Compound; Symmetry; Case; Method; Remark; Result
alpha-quartz SiO2; P3221; As on Si's site next to P on Si's site, charge +1, spin 1/2, about C1 symmetry, nucleus: Si with 4 O at 1.60 to 1.64 Å, 3.19 Å from the atom with the most spin; DFT-HSE06; this charge is never the stable one; "net spin on the atom (in its Voronoi cell) 0.007 electrons; net s spin on the atom (in its PAW sphere) 0.003 electrons; net p spin on the atom (in its PAW sphere) 0.004 electrons; net d spin on the atom (in its PAW sphere) 0.001 electrons"
InGaZnO4 (amorphous, bare surface); -; "C atom (in C5HF6O2; bonded to H and 2 C) of reacted hexafluoroacetylacetone (enol) (split into C5HF6O2 (on In and Zn) and H (on O)), coverage 0.86 per nm²"; r2SCAN on r2SCAN+rVV10 geometries; "one small patch, and a learned potential made the glass; other products may be lower"; "Bader charge of C (ground state) -0.04 e; Bader charge of C (with the core hole, counting its charge) -1.25 e; adsorbate's gain of Bader electrons with the core hole (which overstates the charge transfer) 0.21"
monoclinic HfO2; -; tantalum in an interstitial position, charge -2, spin 1/2, about C1 symmetry, nucleus: Hf with 7 O at 2.11 to 2.27 Å, 3.23 Å from the atom with the most spin; r2SCAN on HSE06 geometries; this charge is never the stable one; net spin on the atom (in its Voronoi cell) 0.094 electrons